We ran r2SCAN on a Ga atom (bonded to 4 O; 3.40 Å from the defect) at an O vacancy holding one H (charge -1; as H on metal; the missing O was bonded to 1 In, 1 Ga and 1 Zn; nearest metals Ga at 1.7 Å, Zn at 1.9 Å, Zn at 2.9 Å, In at 3.2 Å and In at 3.6 Å) in amorphous InGaZnO4 of low density (5.24 g/cm³) (remark: not checked against measurements; a learned potential made the glass; it may ionize in a larger cell; metals trap two of the electrons, and in HSE06 such forms are almost never as stable as charge +1; without the cell's charged background, about 0.2 eV higher per unit of positive charge; with the core hole its sign may differ) and found that its initial-state Ga 1s binding-energy shift (relative to its element's mean in the defect-free film) is 0.08 eV and its initial-state Ga 1s binding-energy shift (relative to the same atom without the defect) is -0.04 eV.